Computed values

formula & symmetry & system & theory & surface energy [J m⁻²] \\
\hline
ordered BiSe$_{0.5}$S$_{1.5}$(131) surface & Cmc2$_1$, no. 36 & - & r²SCAN+rVV10 & 0.5 \\
VN(10-13) surface & P6$_3$/mmc, no. 194 & - & r²SCAN & 2.7 \\
NiNb$_2$O$_6$(100) surface & P4$_2$/mnm, no. 136 & - & r²SCAN+U & 1.1 \\
AcOCl(001) surface & P4/nmm, no. 129 & - & r²SCAN & 0.2 \\
Sc$_4$V$_6$C$_9$(10-2) surface & Cm, no. 8 & - & r²SCAN & 1.5 \\
Rh2GaAl & Fm-3m & (331) surface & r²SCAN & 1.9 \\
ZnBe$_4$Se$_4$S(102) surface & P2$_1$, no. 4 & - & r²SCAN+rVV10 & 0.6 \\
Sc3HfCu8 & P4/mmm & (001) surface & r²SCAN & 1.9 \\
LuCoC2 & Amm2 & (100) surface, no spin & r²SCAN & 2.1 \\
Na$_4$TiTeSe$_3$(100) surface & Pnma, no. 62 & - & r²SCAN+rVV10 & 0.3 \\
KIn$_6$SbAs$_4$Te$_2$(001) surface & P-4m2, no. 115 & - & r²SCAN & 0.2 \\
Li$_6$TlSn$_8$Br$_{24}$(110) surface & C2, no. 5 & - & r²SCAN & 0.1 \\
NaSn$_2$O$_3$(OH)$_3$(11-1) surface & Cm, no. 8 & - & r²SCAN+rVV10 & 0.9 \\
Lu$_2$CuAl(212) surface & P4/mmm, no. 123 & - & r²SCAN & 1.4 \\
Cu$_{24}$Al$_7$Sn(111) surface & Fm-3m, no. 225 & - & PBEsol & 1.7 \\
CsCuAl2Te4 & Ima2 & (001) surface & r²SCAN+rVV10 & 0.3 \\